Computed values

cubic Cl6K2LiV (Fm-3m) was studied in r2SCAN+U, where its number of electrons in occupied 3p states per K atom equals 6.0, its normalized first moment of the occupied K 3p projected density of states about the VBM equals -12.28 eV, its number of electrons in occupied 3d states per V atom equals 3.4, its normalized first moment of the occupied V 3d projected density of states about the VBM equals -1.88 eV, its number of electrons in occupied 3p states per Cl atom equals 5.6 and its normalized first moment of the occupied Cl 3p projected density of states about the VBM equals -2.19 eV. rhombohedral AlGa8Pt6 (R-3) was studied in DFT-r2SCAN, where its number of electrons in occupied 3p states per Al atom equals 2.0 and its EF-referenced center of mass of the occupied Al 3p partial DOS equals -4.89 eV. triclinic H14N4O8S2 (P-1) was studied in r2SCAN+rVV10, where its number of electrons in occupied 2p states per N atom equals 4.0, its normalized first moment of the occupied N 2p projected density of states about the VBM equals -7.08 eV, its number of electrons in occupied 1s states per H atom equals 0.5, its normalized first moment of the occupied H 1s projected density of states about the VBM equals -7.20 eV, its number of electrons in occupied 3p states per S atom equals 1.2 and its normalized first moment of the occupied S 3p projected density of states about the VBM equals -5.61 eV. Within DFT-r2SCAN, trigonal GeSb6Zr10 (P-31m) is found to have a number of electrons in occupied 5s states per Sb atom of 1.5, an EF-referenced center of mass of the occupied Sb 5s partial DOS of -10.50 eV, a number of electrons in occupied 5p states per Sb atom of 3.5 and an EF-referenced center of mass of the occupied Sb 5p partial DOS of -3.91 eV.